{"compound": "reaction TiCpCl3* → Ti(cyclo[CCHCHCHCH])Cl3* + H* on Si-terminated C49-TiSi2(021) (axes a < c < b)", "method": "harmonic transition-state theory on RPBE//rev-vdW-DF2", "remark": "further bonds break past the saddle; the reactant is unbound in this method, so this means little", "log₁₀ of the forward rate constant k_f (s⁻¹) at 200 °C": 2.0, "log₁₀ of the forward rate constant k_f (s⁻¹) at 300 °C": 3.7, "log₁₀ of the forward rate constant k_f (s⁻¹) at 400 °C": 4.9}
{"compound": "SiH3Cl_ads → SiH3_ads + Cl_ads on silicon-terminated CoSi2(111)", "method": "harmonic transition-state theory on rev-vdW-DF2", "remark": "this method missed its lab check on barriers", "log₁₀ of the forward rate constant k_f (s⁻¹) at 200 °C": 4.1, "log₁₀ of the forward rate constant k_f (s⁻¹) at 300 °C": 5.4, "log₁₀ of the forward rate constant k_f (s⁻¹) at 400 °C": 6.4, "log10 of the reverse rate constant in s⁻¹ at 300 °C, per site at unit coverages": -0.3, "log10 of the reaction probability per incident gas molecule at 300 °C": -7.3}
{"compound": "surface reaction Ti(CH3)Cl_ads → TiCl_ads + CH3_ads on Al3Ti(110), Al termination", "method": "harmonic transition-state theory on RPBE//rev-vdW-DF2", "log₁₀ of the forward rate constant k_f (s⁻¹) at 200 °C": 7.0, "log₁₀ of the forward rate constant k_f (s⁻¹) at 300 °C": 8.2, "log₁₀ of the forward rate constant k_f (s⁻¹) at 400 °C": 9.0, "log10 of the reverse rate constant in s⁻¹ at 300 °C, per site at unit coverages": 8.5}
{"compound": "surface reaction SiH(ads) → H(ads) + Si(ads) on Mo(110)", "method": "harmonic transition-state theory on optB88-vdW//rev-vdW-DF2", "remark": "the same calculation in rev-vdW-DF2 missed its lab check on barriers", "log₁₀ of the forward rate constant k_f (s⁻¹) at 200 °C": 9.8, "log₁₀ of the forward rate constant k_f (s⁻¹) at 300 °C": 10.4, "log₁₀ of the forward rate constant k_f (s⁻¹) at 400 °C": 10.8, "log10 of the reverse rate constant in s⁻¹ at 300 °C, per site at unit coverages": 7.5}